DFT results

## zinc-blende InP (space group F-43m), Cd on In's site next to P on In's site, charge +1, atom: Cd with 4 P at 2.52 to 2.67 Å, part of the defect
r2SCAN results
Bader charge of Cd (ground state): 0.61 e

## zirconium monocarbide (space group No. 225), Cd diffusion by exchange with a vacancy, on Zr's site, paired with a vacancy of Zr
r2SCAN results
Bader charge of Cd (at the transition state): 0.65 e
magnetic moment of Cd (at the transition state): 0 μB
relaxation volume (at the transition state): 5.5 Å³
shortest Cd-C distance (at the transition state): 2.36 Å